monoclinic Cr$_{2}$TaSe$_{6}$ (C2/m, no. 12) was studied in r²SCAN+rVV10, where its elastic constant (C46) equals 14.8 GPa.